{"formula": "CdSeTeZn", "sg": "R3m", "case": "(11-20)-oriented surface, film 8.8 angstroms in thickness", "xc": "PBE", "EA [eV]": 4.03}
{"formula": "Ge2SeTe", "sg": "P21/m", "case": "2D slab, 1L", "xc": "LDA", "EA [eV]": 3.63}
{"formula": "As2In3Sb", "sg": "P3m1", "case": "(11-20)-oriented surface, film 4.4 angstroms in thickness", "xc": "PBEsol", "EA [eV]": 3.68}
{"formula": "Hf3S5Se3Zr", "sg": "Pm", "case": "2D slab, 1L", "xc": "rev-vdW-DF2", "EA [eV]": 5.35}
{"formula": "wurtzite SZn", "sg": "P63mc", "case": "(11-20)-oriented surface, film 3.8 angstroms in thickness", "lab value": "SZn (cubic, F-43m): electron affinity 3.9 eV (298 K)", "xc": "PBE", "EA [eV]": 3.08}
{"formula": "Ge3Si", "sg": "R3m", "case": "(11-20) surface, 6.0 Å film, hydrogen-capped", "xc": "PBE", "EA [eV]": 3.33}
{"formula": "ZnWO4", "sg": "P2/c", "case": "(001) surface, 9.9 Å film", "xc": "optB88-vdW", "EA [eV]": 5.16}
{"formula": "thortveitite-type Mg2As2O7", "sg": "C2/m", "case": "(110) surface, 10.2 Å film", "xc": "revTPSS", "EA [eV]": 3.92}
{"formula": "Pb3SeTe2", "sg": "P-3m1", "case": "(10-10)-oriented surface, film 7.8 angstroms in thickness", "xc": "PBEsol", "EA [eV]": 4.15}
{"formula": "GaO3Sc", "sg": "Pnma", "case": "(001)-oriented surface, film 5.0 angstroms in thickness", "xc": "LDA", "EA [eV]": 4.05}
{"formula": "NNaSn", "sg": "P63mc", "case": "(11-20)-oriented surface, film 10.0 angstroms in thickness", "xc": "PBEsol", "EA [eV]": 2.76}
{"formula": "BiLi2S4Sc", "sg": "C2/m", "case": "(010)-oriented surface, film 3.8 angstroms in thickness", "xc": "PBE", "EA [eV]": 2.95}
{"formula": "CsCl-type CsI", "case": "(110)-oriented surface, film 6.6 angstroms in thickness", "lab value": "CsI (Pm-3m): electron affinity 0.1 eV", "xc": "PBE+rVV10L", "EA [eV]": 1.70}
{"formula": "O3ZnZr", "sg": "R3c", "case": "(11-20)-oriented surface, film 10.6 angstroms in thickness", "xc": "PBEsol", "EA [eV]": 3.73}
{"formula": "Sb2SeTe2", "sg": "Pm", "case": "2D slab, 3 monolayers", "xc": "LDA", "remark": "doubtful", "EA [eV]": 5.05}
{"formula": "zinc-blende AlAs", "sg": "F-43m", "case": "(110) surface, 6.1 Å film", "lab value": "AlAs (zincblende, F-43m): electron affinity 3.5 eV (298 K)", "xc": "PBE+D3", "EA [eV]": 5.11}
{"formula": "Hf2Se6Zr", "sg": "P-31m", "case": "2D slab, 4 monolayers", "xc": "optB88-vdW", "EA [eV]": 5.40}
{"formula": "3R-MoSe2", "case": "2D slab, 2 monolayers", "xc": "LDA", "remark": "doubtful", "EA [eV]": 4.22}
{"formula": "epsilon-In2S3", "case": "(0001)-oriented surface, film 5.9 angstroms in thickness", "xc": "HSE06@PBE", "EA [eV]": 4.22}
{"formula": "AsB", "sg": "P-6m2", "case": "2D slab, 1L", "xc": "PBE", "EA [eV]": 4.16}
{"formula": "As2Ga3N", "sg": "Imm2", "case": "(100)-oriented surface, film 3.7 angstroms in thickness", "xc": "PBEsol", "EA [eV]": 3.61}
{"formula": "Cd2AsCl", "sg": "P3m1", "case": "(11-20) surface, 8.9 Å film", "xc": "HSE06", "EA [eV]": 4.09}
{"formula": "In3P2Sb", "sg": "I-4m2", "case": "(100)-oriented surface, film 6.6 angstroms in thickness", "xc": "r2SCAN+D3(BJ)", "EA [eV]": 4.46}
{"formula": "CSn", "sg": "Pnnm", "case": "(001)-oriented surface, film 3.5 angstroms in thickness", "xc": "PW91", "EA [eV]": 4.06}
{"formula": "Ag2Cl5Na3", "sg": "Immm", "case": "(010)-oriented surface, film 11.0 angstroms in thickness", "xc": "PBE0+D3(BJ)", "EA [eV]": 2.09}
{"formula": "GaN2Sc", "sg": "Pmc21", "case": "(010)-oriented surface, film 11.8 angstroms in thickness", "xc": "PBE", "EA [eV]": 2.16}
{"formula": "GeO4Sn", "sg": "P-421m", "case": "(100)-oriented surface, film 7.0 angstroms in thickness", "xc": "PBE", "EA [eV]": 6.30}
{"formula": "β-HgS", "sg": "F-43m", "case": "(110) surface, 8.3 Å film", "xc": "PBEsol", "EA [eV]": 4.84}
{"formula": "tetragonal ClLaO", "sg": "P4/nmm", "case": "(101)-oriented surface, film 14.2 angstroms in thickness", "xc": "PBE", "EA [eV]": 2.49}
{"formula": "zabuyelite (CLi2O3)", "case": "(001)-oriented surface, film 11.5 angstroms in thickness", "xc": "PBE", "EA [eV]": 1.03}
{"formula": "GaPO4", "sg": "I-4", "case": "(100) surface, 7.4 Å film", "xc": "PBEsol", "EA [eV]": 5.40}
{"formula": "HfNCl", "case": "Zr substituting for Hf in a sheet, 1 in 8", "xc": "HSE06", "EA [eV]": 4.08}